According to LC-ωPBE-D3(BJ)/SMD//B3LYP-D4, the aqueous oxidation of the Si-Si bond of SiF3-SiH3 (a cluster model of silicon) by peracetic acid with HF (3 further explicit waters, etchant at 1 mol/L, its parts already together, multistep oxidation) (remark: this method missed its lab check) has a free energy of activation ΔG_act (25 °C, max. rise from reactants or any prior minimum) of 67.1 kJ/mol and a log10 of the pseudo-first-order Eyring rate constant per bond in s⁻¹ at 25 °C and 1 mol/L preassociated etchant of 1.0.

According to PBE0-D3(BJ)/SMD//B3LYP-D4, the aqueous cleavage of the B-O bond of [BF3-OSiH3]⁻ (a cluster model of borosilicate glass) by acid hydrolysis with H3O⁺ (3 further explicit waters, etchant at 1 mol/L, direct path with no adduct) (remark: this method missed its lab check) has a free energy of activation ΔG_act (25 °C, max. rise from reactants or any prior minimum) of 108.8 kJ/mol and a lg(k/s⁻¹) per bond from Eyring theory at 25 °C and c(etchant) = 1 mol/L of -6.3.

At the PBE0-D3(BJ)/SMD//B3LYP-D4 level, the aqueous cleavage of the Sn-O bond of Sn(CH3)(OH)2-OSn(OH)2CH3 (a cluster model of a tin-oxo resist) by water (helped by NH3) (3 more waters included explicitly, 1 mol dm⁻³ etchant, proceeds by hydrolysis) (remark: this method missed its lab check; the metal has fewer neighbors than in many solids, so may react far more easily than its film; the metal may hold too few waters; ωB97M-V's barriers on metals are below measured ones; forms with a further bridge, which can be much lower, were left out) shows a free energy of activation ΔG_act (25 °C, max. rise from reactants or any prior minimum) of 38.2 kJ/mol and a lg(k/s⁻¹) per bond from Eyring theory at 25 °C and c(etchant) = 1 mol/L of 6.1.

According to DLPNO-CCSD(T)/CBS//B3LYP-D4 plus ωB97M-V/SMD solvation, wet-chemical scission of the organosilicate low-k model compound Si(OH)2F–CH3 at its Si–C bond by two molecules of HF in aqueous medium (3 further explicit H2O molecules, [etchant] 1 M, preassociated, second alternative path, associative pathway) (remark: this method missed its lab check) has a free energy of activation ΔG_act (25 °C, max. rise from reactants or any prior minimum) of 162.1 kJ/mol.

At the PBE0-D3(BJ)/SMD//B3LYP-D4 level, HF2⁻ attack on a Si(OSiH3)F2-OSiH3 cluster representing SiO2 with Si–O bond rupture in aqueous medium (microsolvated by 4 extra waters, 1 mol/L etchant, associative route) (remark: this method missed its lab check; rough, as its top isn't a saddle) shows a free energy of activation ΔG_act (25 °C, max. rise from reactants or any prior minimum) of 32.8 kJ/mol and a lg(k/s⁻¹) per bond from Eyring theory at 25 °C and c(etchant) = 1 mol/L of 7.1.

According to ωB97M-V/C-PCM//B3LYP-D4, the bond-breaking attack of HF with H3O⁺ on the Si–Si bond of the Si model cluster SiH2F-SiH3 in water (3 more explicit waters, c(etchant) = 1 mol/L, etchant preassembled, direct reaction with no adduct, alternative to the lowest route found) (remark: this method missed its lab check) has a free energy of activation ΔG_act (25 °C, max. rise from reactants or any prior minimum) of 136.6 kJ/mol.

According to PBE0-D3(BJ)/SMD//B3LYP-D4, the wet-etch scission of the Si-Si bond of the phosphorus-doped silicon model cluster Si(OH)3-SiH2PH2 by HF2⁻ (microsolvated by 3 extra waters, 1 mol/L etchant, associative route) (remark: this method missed its lab check) has a free energy of activation ΔG_act (25 °C, max. rise from reactants or any prior minimum) of 58.3 kJ/mol and a lg(k/s⁻¹) per bond from Eyring theory at 25 °C and c(etchant) = 1 mol/L of 2.6.

According to ωB97M-V/SMD//B3LYP-D4, the Si–O bond-breaking reaction between the F⁻ ion and Si(OH)3-OH under aqueous conditions (microsolvated with 1 extra H2O, 1 mol·L⁻¹ etchant, associative (via adduct)) (remark: this method missed its lab check; with so few waters the barrier may be far off) has a free energy of activation ΔG_act (25 °C, max. rise from reactants or any prior minimum) of 57.1 kJ/mol, a lg(k/s⁻¹) per bond from Eyring theory at 25 °C and c(etchant) = 1 mol/L of 2.8 and a decimal logarithm of the second-order Eyring rate coefficient per bond in dm³ mol⁻¹ s⁻¹ at 25 °C and infinite dilution of 5.2.

According to r2SCAN-D4/SMD//B3LYP-D4, the aqueous oxidation of the Ge-Ge bond of Ge(GeH3)(SiH3)(OH)-GeH3 (a cluster model of SiGe) by H2O2 (3 further explicit waters, etchant at 1 mol/L, an alternative to the lowest path found, multistep oxidation) (remark: this method missed its lab check; ωB97M-V's barriers for Ge and SiGe are far above those from measured etch rates) has a free energy of activation ΔG_act (25 °C, max. rise from reactants or any prior minimum) of 104.0 kJ/mol.

At the ωB97M-V/C-PCM//B3LYP-D4 level, the rupture of the Si–Si bond in Si(SiH3)3-SiH3 (a cluster representing silicon) by hydrolysis in aqueous medium with H3PO4 as promoter (3 additional explicit water molecules, 1 M etchant, direct pathway without an adduct, not the lowest path found) (remark: this method missed its lab check) shows a free energy of activation ΔG_act (25 °C, max. rise from reactants or any prior minimum) of 194.0 kJ/mol.

According to LC-ωPBE-D3(BJ)/SMD//B3LYP-D4, the breaking of the Sc-O bond in a cluster model of Sc2O3, ScF2(H2O)-OSc(OH)2(H2O), by aqueous H2O2 along a pathway that preserves the latter's O-O bond (3 additional explicit water molecules, 1 M etchant, pathway in which the metal first binds the incoming group) (remark: this method missed its lab check; the metal has fewer neighbors than in many solids, so may react far more easily than its film; the metal may hold too few waters; ωB97M-V's barriers on metals are below measured ones; forms with a further bridge, which can be much lower, were left out) has a free energy of activation ΔG_act (25 °C, max. rise from reactants or any prior minimum) of 43.4 kJ/mol and a lg(k/s⁻¹) per bond from Eyring theory at 25 °C and c(etchant) = 1 mol/L of 5.2.

According to LC-ωPBE-D3(BJ)/SMD//B3LYP-D4, the aqueous oxidation of the Si-Si bond of SiH(OSiH3)(SiH3)-SiH3 (a cluster model of silicon's native oxide) by H2O2 with HF (3 further explicit waters, etchant at 1 mol/L, its parts already together, an alternative to the lowest path found, one-step oxidation) (remark: this method missed its lab check) has a free energy of activation ΔG_act (25 °C, max. rise from reactants or any prior minimum) of 126.2 kJ/mol.